Task: estimate the transition-state theory on r2SCAN+rVV10 result for a Pd monomer on Mo(211) (remark: this method missed its lab check on barriers; the slab's magnetism may be an artefact).
Answer: jump rate per path along the easiest diffusion direction at 25 °C 1.2e+07 s⁻¹, jump rate per path along the easiest diffusion direction at 100 °C 1.3e+08 s⁻¹, jump rate per path along the easiest diffusion direction at 250 °C 1.9e+09 s⁻¹ and jump rate per path along the easiest diffusion direction at 400 °C 8.2e+09 s⁻¹

Task: estimate the transition-state theory on RPBE with r2SCAN+rVV10's prefactor result for a Zr monomer on Rh(100) (remark: the same calculation in r2SCAN+rVV10 missed its lab check on barriers).
Answer: jump rate per path along the easiest diffusion direction at 25 °C 0.65 s⁻¹, jump rate per path along the easiest diffusion direction at 100 °C 210 s⁻¹, jump rate per path along the easiest diffusion direction at 250 °C 150000 s⁻¹ and jump rate per path along the easiest diffusion direction at 400 °C 5.8e+06 s⁻¹

Q: What does transition-state theory on RPBE with r2SCAN+rVV10's prefactor give for a single Ir adatom on Pt(100) (remark: the same calculation in r2SCAN+rVV10 missed its lab check on barriers; functionals disagree on its spin)?
A: The jump rate per path along the easiest diffusion direction at 25 °C is 5.5e-10 s⁻¹, the jump rate per path along the easiest diffusion direction at 100 °C is 1.2e-05 s⁻¹, the jump rate per path along the easiest diffusion direction at 250 °C is 1.1 s⁻¹ and the jump rate per path along the easiest diffusion direction at 400 °C is 620 s⁻¹.

Q: What does transition-state theory on RPBE with PBEsol's prefactor give for an isolated Ni adatom on Ti(0001) under 3% biaxial compressive strain (remark: not checked against measurements; probably depends on the cell's size; the clean slab's structure differs between functionals; only a scale, as the barrier is under 3 kT)?
A: The jump rate per path along the easiest diffusion direction at 400 °C is 1.9e+11 s⁻¹.

Q: What does transition-state theory on r2SCAN+rVV10 give for a single Ir adatom on Au(111) under 1.5% of biaxial tension (remark: not checked against measurements; functionals disagree on its spin)?
A: The jump rate per path along the easiest diffusion direction at 25 °C is 2.4e+10 s⁻¹ and the jump rate per path along the easiest diffusion direction at 100 °C is 6.1e+10 s⁻¹.

Q: What does transition-state theory on RPBE with PBEsol's prefactor give for a single Cl adatom on Zr(0001) (remark: the same calculation in r2SCAN+rVV10 missed its lab check on barriers; the program warned about an electronic state; the slab's magnetism may be an artefact)?
A: The jump rate per path along the easiest diffusion direction at 25 °C is 5.6e+09 s⁻¹, the jump rate per path along the easiest diffusion direction at 100 °C is 2e+10 s⁻¹ and the jump rate per path along the easiest diffusion direction at 250 °C is 8.2e+10 s⁻¹.

Task: estimate the transition-state theory on RPBE with rev-vdW-DF2's prefactor result for a single Na adatom on bare β-Mo2N(001) (remark: the same calculation in r2SCAN+rVV10 missed its lab check on barriers).
Answer: jump rate per path along the easiest diffusion direction at 25 °C 1.6e+10 s⁻¹ and jump rate per path along the easiest diffusion direction at 100 °C 4.2e+10 s⁻¹

Q: What does transition-state theory on r2SCAN+rVV10 give for a lone sodium adatom on monolayer MoSe2 (remark: this method missed its lab check on barriers; may depend on the cell and k-mesh)?
A: The jump rate per path along the easiest diffusion direction at 25 °C is 3.9e+10 s⁻¹ and the jump rate per path along the easiest diffusion direction at 100 °C is 9e+10 s⁻¹.

Q: What does transition-state theory on PBEsol with r2SCAN+rVV10's prefactor give for a single Al adatom on monolayer h-BN under 3% of biaxial tension (remark: the same calculation in r2SCAN+rVV10 missed its lab check on barriers; only a scale, as the barrier is under 3 kT)?
A: The jump rate per path along the easiest diffusion direction at 25 °C is 2.4e+11 s⁻¹, the jump rate per path along the easiest diffusion direction at 100 °C is 4.2e+11 s⁻¹, the jump rate per path along the easiest diffusion direction at 250 °C is 8.2e+11 s⁻¹ and the jump rate per path along the easiest diffusion direction at 400 °C is 1.2e+12 s⁻¹.

Task: estimate the transition-state theory on rev-vdW-DF2 with r2SCAN+rVV10's prefactor result for a P monomer on bare GaN(10-10) (remark: the same calculation in r2SCAN+rVV10 missed its lab check on barriers; the search for paths was incomplete).
Answer: jump rate per path along the easiest diffusion direction at 25 °C 8e-09 s⁻¹, jump rate per path along the easiest diffusion direction at 100 °C 0.00012 s⁻¹, jump rate per path along the easiest diffusion direction at 250 °C 7.3 s⁻¹ and jump rate per path along the easiest diffusion direction at 400 °C 3300 s⁻¹

Task: estimate the transition-state theory on r2SCAN+rVV10 result for an Au monomer on Os(0001) (remark: this method missed its lab check on barriers; only a scale, as the barrier is under 3 kT).
Answer: jump rate per path along the easiest diffusion direction at 250 °C 6e+10 s⁻¹ and jump rate per path along the easiest diffusion direction at 400 °C 1.2e+11 s⁻¹

Task: estimate the transition-state theory on RPBE with rev-vdW-DF2's prefactor result for an isolated Bi adatom on clean, distorted cubic TaN(100) (remark: the same calculation in r2SCAN+rVV10 missed its lab check on barriers; a soft, vacancy-free slab, unlike the real crystal).
Answer: jump rate per path along the easiest diffusion direction at 25 °C 1.2e+07 s⁻¹, jump rate per path along the easiest diffusion direction at 100 °C 1.1e+08 s⁻¹, jump rate per path along the easiest diffusion direction at 250 °C 1.5e+09 s⁻¹ and jump rate per path along the easiest diffusion direction at 400 °C 6.2e+09 s⁻¹